Simulation summary

crystal; space group; system; theory; calculated smallest direct gap [eV]
BaCaTe₂; P4/mmm, no. 123; -; HSE; 2.337
MgCu₂Se₂; R-3m, no. 166; -; HSE; 1.369
ScAlN2; Pmmn; +1.5% uniaxial strain along [100]; BLYP; 1.086
SrZrO₂S; P4mm, no. 99; -; HSE; 4.669